Computed values

When a palladium atom occupying an arsenic lattice site (Pd_As) in monoclinic arsenic triselenide (P2_1/c, #14) (on the 4e site with 3 Se neighbours at a mean 2.42 Å) is calculated with DFT-HSE06, the nearest-neighbor Pd-Se distance (charge state +1) is 2.43 angstrom, the distance of the Pd atom from the lattice site, charge +1 is 0.55 angstrom, the nearest-neighbor Pd-Se distance (charge state 0) is 2.44 angstrom, the distance of the Pd atom from the lattice site, charge 0 is 0.47 angstrom, the nearest-neighbor Pd-Se distance (charge state -1) is 2.43 angstrom and the distance of the Pd atom from the lattice site, charge -1 is 0.40 angstrom.
When interstitial Pd in cristobalite-like GeSe2 (I-42d) is calculated with r2SCAN+rVV10, the nearest-neighbor Pd-Se distance (charge state +2) is 2.46 angstrom, the nearest-neighbor Pd-Se distance (charge state +1) is 2.49 angstrom and the nearest-neighbor Pd-Se distance (charge state 0) is 2.38 angstrom.